First-principles data

HSE06 gives Hf on Ga's site near the interface of amorphous HfO2 on amorphous InGaZnO4 (2.2 Å into the amorphous InGaZnO4 from interface 1, at a site bonded to 5 O) (remark: one site in one model; shallow levels aren't counted) a lowest-formation-energy charge state across the whole amorphous InGaZnO4 band gap of 1 e.